rev-vdW-DF2 gives NiCp(NO) adsorbed on Al-terminated Ni2Al3(10-11) (remark: some starts fell apart, so it may be short-lived) a N–O bond distance in the adsorbate of 1.50 Å.